First-principles data

Q: What does DFT (LDA) give for Co2AlSi2 (P-3m1, no. 164)?
A: The elastic shear modulus is 112 GPa and the elastic modulus (E) is 284 GPa.

Task: estimate the r2SCAN0 result for Ba16Zr7VO32 (P4/mmm, no. 123) (remark: the magnetic order is undecided).
Answer: max. atomic moment 0.80 Bohr magnetons and μ0M 0.01 T

Q: What does DFT-HSE06 give for Bi2O2(SO4) (Pnma, no. 62)?
A: The computed Eg^dir is 3.88 eV.

Task: estimate the DFT-r2SCAN result for Sr2PdIn3 (Cm, no. 8).
Answer: E_f -0.65 eV atom⁻¹

Task: estimate the DFT-HSE06 result for Ba2PrSbO6 (R-3) (remark: 4f levels left out).
Answer: computed Eg^dir 5.79 eV and computed band-gap energy (incl. SOC) 5.70 eV

Task: estimate the r2SCAN+rVV10, against HSE06's band edges result for a nitrogen atom occupying a sulfur lattice site in SrSI (C2/m, no. 12).
Answer: donor ionization energy 2.65 eV, EA − EV 1.98 eV and energy separation between the deepest defect level and the nearest band edge 1.71 eV

Q: What does r2SCAN+rVV10 give for SrIrIn4 (Pmma, no. 51)?
A: The elastic shear modulus is 41 GPa and the elastic modulus (E) is 103 GPa.

Task: estimate the DFT-HSE06 result for CdMnSnO4 (Imma).
Answer: computed Eg^dir 0.75 eV, density 6.27 g cm⁻³ and decomposition energy ΔEd (compound minus competing phases) -3 meV/atom